| Compound | Symmetry | Case | Functional | Remark | Result |
|---|---|---|---|---|---|
| LuHfN$_{2}$ | Fd$\bar{3}$m, no. 227 | - | r2SCAN | - | bulk modulus 236 GPa |
| W(N3)6 | P-3 | (11-20) surface | r2SCAN+rVV10 | perhaps lowered by a distortion | surface energy 0.12 J/m² |